Computed values

Within DFT-r2SCAN, TlAlSn2F8 in P-1 is found to have a theoretical min. direct gap (incl. SOC) of 3.59 eV. Within r2SCAN+rVV10, Bi₆CdS₈I₄ in #2 is found to have a theoretical min. direct gap (incl. SOC) of 1.36 eV. Within DFT-r2SCAN, ZnGa₂TeS₃ in #1 is found to have a theoretical min. direct gap (incl. SOC) of 2.10 eV. NaAlTa(PO₄)₃ in #161 was studied in DFT-r2SCAN, where its theoretical min. direct gap (incl. SOC) equals 3.90 eV. Within DFT-r2SCAN, BaTe4O9 in C2/c is found to have a theoretical min. direct gap (incl. SOC) of 3.61 eV. Within r2SCAN+rVV10, Rb₂ZrTe₃ in #14 is found to have a theoretical min. direct gap (incl. SOC) of 0.45 eV. Within DFT-r2SCAN, SrSnS₃ in #63 is found to have a theoretical min. direct gap (incl. SOC) of 0.60 eV. Within r2SCAN+rVV10, TlS3Cl in P-1 is found to have a theoretical min. direct gap (incl. SOC) of 2.25 eV. RbLiRe₂O₈ in #12 was studied in DFT-r2SCAN, where its theoretical min. direct gap (incl. SOC) equals 4.63 eV. KIrCl₄ in #15 was studied in r2SCAN+rVV10, where its theoretical min. direct gap (incl. SOC) equals 2.27 eV. Within r2SCAN+rVV10, WMoTe₂Se₂ in #156 is found to have a theoretical min. direct gap (incl. SOC) of 0.18 eV. Cs₂RbPaS₄ in #10 was studied in r2SCAN+rVV10, where its theoretical min. direct gap (incl. SOC) equals 1.60 eV. Within r2SCAN+rVV10, TlSrPSe4 in P21/m is found to have a theoretical min. direct gap (incl. SOC) of 1.61 eV. Within r2SCAN+rVV10, K₅NaI₆ in #12 is found to have a theoretical min. direct gap (incl. SOC) of 4.17 eV. AgBiS₂ in #15 was studied in DFT-r2SCAN, where its theoretical min. direct gap (incl. SOC) equals 1.09 eV. Rb₂NaSbCl₆ in #14 was studied in r2SCAN+rVV10, where its theoretical min. direct gap (incl. SOC) equals 3.46 eV.